{"formula": "monoclinic La₂NiGaO₆", "sg": "#12", "case": "neutral vacancy on the O sublattice (VO) (site 2 of 2), 40-site supercell, all Δμ = 0 relative to the elemental phases", "xc": "r²SCAN", "formation energy E_f [eV]": 2.74}
{"formula": "HfZr2STe5", "sg": "Cm", "case": "sheet, 1 layer", "xc": "r²SCAN+rVV10", "computed band gap [eV]": 0.00}
{"formula": "hexagonal PtPd", "sg": "#187", "case": "(112̄0) surface plane, 12.2 Å thick", "xc": "r²SCAN", "average nearest-neighbour interatomic distance [angstrom]": 2.657, "distance between the top and bottom atomic planes of the slab [angstrom]": 10.99, "min. internuclear distance [angstrom]": 2.612}
{"formula": "hexagonal ordered Sn₀.₅Ge₀.₅", "sg": "#186", "case": "(101̄0) surface plane, 3.7 Å thick hydrogen-passivated film", "xc": "HSE06", "computed band gap [eV]": 1.82}
{"formula": "monoclinic RhPt₂Bi₄", "sg": "#12", "case": "neutral vacancy on the Bi sublattice (VBi) (5-fold site), 28-site supercell, all Δμ = 0 relative to the elemental phases", "xc": "PET-OMAD-S (machine-learned potential)", "formation energy E_f [eV]": 2.37}
{"formula": "Nb2WTiC4", "sg": "R3m", "xc": "r²SCAN", "electronic DOS in a window of about ±0.2 eV centered on the Fermi energy [states/eV per atom]": 0.339}
{"formula": "K2PdF6", "sg": "P-3m1", "xc": "HSE06", "computed largest spacing between adjacent energy levels near the Fermi level [eV]": 4.399, "computed energy gap between occupied and unoccupied states [eV]": 4.399}
{"formula": "orthorhombic La₂BiSbO₄Te₂", "sg": "#38", "xc": "HSE06", "ΔHf [eV per atom]": -2.02}
{"formula": "ilmenite-type ZnGeO₃", "sg": "#148", "case": "Hf replacing Zn (HfZn), 1-in-8 replacement", "xc": "HSE06", "computed largest spacing between adjacent energy levels near the Fermi level [eV]": 2.602, "computed energy gap between occupied and unoccupied states [eV]": 1.939}
{"formula": "RhGaSe₃", "case": "Zn replacing Ga (ZnGa) in a sheet, 1-in-4 replacement", "xc": "PET-OMat-S (machine-learned potential)", "energy of substitution [eV]": 0.49}
{"formula": "cubic Ba₂IrMnO₆", "sg": "#225", "case": "neutral vacancy on the Mn sublattice (VMn), 40-site supercell, all Δμ = 0 relative to the elemental phases", "xc": "r²SCAN", "remark": "doubtful", "formation energy E_f [eV]": 4.74}
{"formula": "tetragonal La₅SiTe₄", "sg": "#87", "case": "Y replacing La (YLa) (next to 2 Si and 4 Te), 1-in-20 replacement", "xc": "PBEsol", "electronic DOS in a window of about ±0.4 eV centered on the Fermi energy [states/eV per atom]": 0.550}